Simulation summary

YSeS (Cm, monoclinic) / PBEsol / hole eff. mass (directional harmonic avg.) 0.825 m₀ / polycrystalline shear modulus in the Voigt-Reuss-Hill approximation 26.07 GPa / aggregate Young's modulus Y (VRH) 69.48 GPa / isotropic Poisson ratio (VRH) 0.333 / longitudinal sound speed in the polycrystalline material 4.737 km s⁻¹